{"compound": "tetragonal Cu2Al5(101)", "space_group": "I4/mmm", "system": "8.3 Å film", "method": "HSE", "remark": "doubtful", "density of states within about 0.2 eV of the Fermi level [states/eV per atom]": 0.317}
{"compound": "L12 Pt3Ag(311)", "system": "7.1 Å film", "method": "r²SCAN", "remark": "doubtful", "density of states within about 0.2 eV of the Fermi level [states/eV per atom]": 1.097}
{"compound": "tetragonal Zr2AuAg(110)", "space_group": "P4/mmm", "system": "4.3 Å film", "method": "HSEsol+SOC", "density of states within about 0.2 eV of the Fermi level [states/eV per atom]": 0.806}
{"compound": "La2Ag2O5", "space_group": "C2/m", "system": "(100) surface, 12.3 Å film", "method": "GGA-PBEsol", "density of states within about 0.2 eV of the Fermi level [states/eV per atom]": 0.280}
{"compound": "tetragonal AuCuIn(001)", "space_group": "I4/mmm", "system": "13.6 Å film", "method": "r2SCAN+SOC", "density of states within about 0.2 eV of the Fermi level [states/eV per atom]": 0.332}
{"compound": "hexagonal Fe2Ge", "space_group": "P-62m", "method": "GGA-PBEsol", "density of states within about 0.2 eV of the Fermi level [states/eV per atom]": 0.665, "spin polarisation near the Fermi level [%]": -59.92, "shear modulus (Hill average) [GPa]": 54.83, "Young's modulus (Hill average) [GPa]": 149.4, "elastic constant C11 [GPa]": 287.1, "elastic constant C12 [GPa]": 184.0}
{"compound": "trigonal Ni2InGa2", "space_group": "P-3m1", "method": "LDA", "density of states within about 0.2 eV of the Fermi level [states/eV per atom]": 0.328}
{"compound": "tetragonal Ti3ZnAl2", "space_group": "P4/mmm", "method": "vdW-DF-cx", "density of states within about 0.2 eV of the Fermi level [states/eV per atom]": 0.932}
{"compound": "tetragonal V5Ru2Fe(100)", "space_group": "I4/mmm", "system": "6.2 Å film", "method": "r²SCAN", "density of states within about 0.2 eV of the Fermi level [states/eV per atom]": 1.034}
{"compound": "tetragonal Ni8Cu(110)", "space_group": "I4/mmm", "system": "10.4 Å film", "method": "r²SCAN", "density of states within about 0.2 eV of the Fermi level [states/eV per atom]": 1.185, "spin polarisation near the Fermi level [%]": -77.20, "largest spin moment on one atom [μB]": 0.848}
{"compound": "trigonal Y3Pd2Zn(10-10)", "space_group": "P-3m1", "system": "8.5 Å film", "method": "GGA-PBEsol", "density of states within about 0.2 eV of the Fermi level [states/eV per atom]": 0.674}
{"compound": "tetragonal Y4Sc3(101)", "space_group": "I4/mmm", "system": "3.4 Å film", "method": "vdW-DF", "density of states within about 0.2 eV of the Fermi level [states/eV per atom]": 2.861}
{"compound": "rhombohedral SrNiSi2(10-10)", "space_group": "R-3m", "system": "6.7 Å film", "method": "LDA", "remark": "doubtful", "density of states within about 0.2 eV of the Fermi level [states/eV per atom]": 0.522}
{"compound": "rhombohedral Co2AgSn4(10-11)", "space_group": "R-3m", "system": "3.6 Å film", "method": "HISS", "remark": "doubtful", "density of states within about 0.2 eV of the Fermi level [states/eV per atom]": 0.413}
{"compound": "rhombohedral TiVSnS6", "space_group": "R3", "system": "two-dimensional (2D) nanosheet, 2 layers", "method": "r2SCAN+D3(BJ)", "density of states within about 0.2 eV of the Fermi level [states/eV per atom]": 0.322}
{"compound": "orthorhombic SrInP(100)", "space_group": "Pnma", "system": "7.4 Å film", "method": "r²SCAN", "density of states within about 0.2 eV of the Fermi level [states/eV per atom]": 0.363}
{"compound": "Pt2AuAg3", "space_group": "P-3m1", "system": "(0001) surface, 14.1 Å film", "method": "r²SCAN", "remark": "doubtful", "density of states within about 0.2 eV of the Fermi level [states/eV per atom]": 0.368}
{"compound": "tetragonal HfRu2Si2", "space_group": "I4/mmm", "method": "r2SCAN-L", "density of states within about 0.2 eV of the Fermi level [states/eV per atom]": 0.325}
{"compound": "orthorhombic Fe4PdNi5(110)", "space_group": "Pmmm", "system": "8.2 Å film", "method": "LDA", "density of states within about 0.2 eV of the Fermi level [states/eV per atom]": 1.001, "spin polarisation near the Fermi level [%]": -59.73, "largest spin moment on one atom [μB]": 2.849}
{"compound": "tetragonal Ag4CuZn5(110)", "space_group": "P4/mmm", "system": "4.2 Å film", "method": "HSE", "remark": "doubtful", "density of states within about 0.2 eV of the Fermi level [states/eV per atom]": 0.255}
{"compound": "VCrFe2", "space_group": "F-43m", "system": "(110) surface, 6.0 Å film", "method": "SOGGA", "remark": "doubtful", "density of states within about 0.2 eV of the Fermi level [states/eV per atom]": 1.042, "spin polarisation near the Fermi level [%]": -0.02, "largest spin moment on one atom [μB]": 2.010}
{"compound": "Ta4VGe3", "space_group": "I4/mcm", "system": "(101) surface, 11.1 Å film", "method": "vdW-DF3-opt1", "density of states within about 0.2 eV of the Fermi level [states/eV per atom]": 0.568}
{"compound": "BaAu", "space_group": "Pnma", "system": "(100) surface, 4.1 Å film", "method": "rMS-RPBEl", "remark": "doubtful", "density of states within about 0.2 eV of the Fermi level [states/eV per atom]": 1.450}
{"compound": "monoclinic MoRu(100)", "space_group": "C2", "system": "3.5 Å film", "method": "vdW-DF-cx", "density of states within about 0.2 eV of the Fermi level [states/eV per atom]": 1.171}